Simulation summary

1. oxygen vacancy in 1:3:2 amorphous In-Ga-Zn oxide (In:Ga:Zn cation ratio), over 32 sampled electron-trap-capable sites, EC − EF = 0 eV: HSE06 (relaxed in HSE06) (remark: a learned potential made the glass; not checked against measurements) fraction of sites with stable charge state +2 16 %